DFT results

Q: What does ωB97M-V//ωB97X-D3(BJ) give for gaseous Ir(Me-amd)(C2H4)2 (name: (N,N'-dimethylacetamidinato)bis(ethylene)iridium)?
A: The Ir 5d share of the orbital emptied by vertical ionization is 78 %, the Ir 6s share of the orbital emptied by vertical ionization is 9 %, the N 2p share of the orbital emptied by vertical ionization is 5 % and the root-mean-square radius of the orbital emptied by vertical ionization is 1.4 Å.

Task: estimate the ωB97M-V//ωB97X-D3(BJ) result for gaseous IrCp(NH3) (name: ammine(cyclopentadienyl)iridium).
Answer: Ir 5d share of the orbital emptied by vertical ionization 51 %, C 2p share of the orbital emptied by vertical ionization 43 %, share of the orbital emptied by vertical ionization that lies outside the free atoms' occupied shells 5 % and root-mean-square radius of the orbital emptied by vertical ionization 1.8 Å

Q: What does ωB97M-V//ωB97X-D3(BJ) give for gaseous IrF(CO)3 (name: tricarbonylfluoroiridium)?
A: The Ir 5d share of the orbital emptied by vertical ionization is 79 %, the Ir 6s share of the orbital emptied by vertical ionization is 18 % and the root-mean-square radius of the orbital emptied by vertical ionization is 1.2 Å.